Computed values

Compound, Space group, Case, Theory, Remark, Result
TeSeO4, "Pmc21, orthorhombic", -, rev-vdW-DF2, -, lowest photon energy hν with α ≥ 10 μm⁻¹ 3.560 eV; optical reflectance for 589 nm light 18.54 %; 589 nm refractive index 2.512; extinction coefficient at 589 nm 0.000; 193 nm refractive index 1.796; extinction coefficient at 193 nm 1.629
ScInS2, -, "(11-20)-oriented slab, about 7 Å thick, orientation given in the ordered crystal's axes, with tellurium in place of the outermost sulfur", HSE, -, calculated Eg^dir 1.456 eV
Cs4KAu5, P4/mmm, "(110) surface, 8.8 Å film", GGA-PBEsol, -, E_vac − E_VBM 3.4 eV
Sn2ZnO3, Pmmn, "neutral O vacancy (next to 3 Sn and 1 Zn), 24-atom cell", GW (G0W0@r2SCAN), -, calculated largest spacing between adjacent energy levels near the Fermi level 0.869 eV; calculated gap between the highest occupied and lowest unoccupied levels 0.869 eV
SrSc2Te4, P21/m, "neutral Sr vacancy, 28-atom cell, from the pure elements", LDA, doubtful: it includes the strain energy of another functional's geometry, formation enthalpy 5.1 eV
half-Heusler CaAuBi, -, "Ag_Ca, 1/8 substitution", HSE12s, -, DOS within ~0.4 eV of EF 0.124 states/eV per atom
Ba3MgLa3Se8, "R-3m, rhombohedral", "V_Ba (q = 0), 30-atom supercell, referenced to the pure elements", r2SCAN+SOC, doubtful: it includes the strain energy of another functional's geometry, formation enthalpy 2.6 eV
BaLaTe2, "R-3m, rhombohedral", "(11-20) slab, 4.6-Å-thick slab", r2SCAN+rVV10, -, calculated bandgap energy 0.0 eV
Cu2HfS3, "P21/m, monoclinic", "(010) slab, 5.5-Å-thick slab", r2SCAN+D3(BJ), -, γ_surf 0.9 J m-2
HfNb2VN4, "P3m1, trigonal", "v_N (q = 0) (next to 3 Hf and 3 Nb), 32-atom supercell, referenced to the pure elements", HSE, doubtful: it includes the strain energy of another functional's geometry, formation enthalpy 3.4 eV
Eu2MgZnAl6, C222, -, HSE, -, calculated bandgap energy 0.0 eV
MnFe8Pt3, "Cmmm, orthorhombic", "Fe_Pt (q = 0) (next to 10 Fe and 2 Mn), supercell of 24 atoms", r²SCAN, not the ground state, DOS within ~0.4 eV of EF 0.687 states/eV per atom; spin polarisation near the Fermi level -65.98 %; total spin magnetic moment of the cell 60.34 μB; largest single-site spin moment (m_max) 3.715 μB
Cu2GaAlS2Se2, C2, "Cl substituting for S, 25% Cl", optPBE-vdW, -, total spin magnetic moment of the cell 0.919 μB; largest single-site spin moment (m_max) 0.247 μB
RhZnSb, "F-43m, cubic", "(110) slab, 12.8-Å-thick slab", r²SCAN, -, calculated bandgap energy 0.0 eV
OsOCl2, Immm, "F substituting for O, 1 in 9", HSE06+D3(BJ), doubtful, energy of substitution -0.2 eV
TaNbW2, P4/mmm, "Hf substituting for Ta, 1 in 8", GGA-PBEsol, -, DOS within ~0.4 eV of EF 0.761 states/eV per atom